RPBE-D3//r²SCAN+rVV10 run on Hf(NEtMe)4 adsorbed on amorphous SiO2 with 2.1 OSiMe3 and 2.1 OH per nm², molecular adsorbate, areal density 0.69 nm⁻² (remark: not checked against measurements; one small patch, and a learned potential made the glass; the surface is metastable, as it has a lower form) finished: adsorption energy (negative if bound) = -0.90 eV